Simulation summary

With HSE, we obtain for V_O with added H near the a-HfO<sub>2</sub>/a-Al<sub>2</sub>O<sub>3</sub> interface (at a depth of 1.9 Å in amorphous HfO<sub>2</sub> from interface 1) (remark: one site in one model; a metastable level; the passivant doesn't stay bonded at the defect; a nearby site is lower; a lower state of another sort isn't counted; includes a wider rearrangement of the stack; its depth differs with its charge; this method missed its lab check) a +3/+2 CTL referenced to the VBM of amorphous HfO<sub>2</sub> of 4.87 eV and a +2/+1 CTL referenced to the VBM of amorphous HfO<sub>2</sub> of 0.85 eV.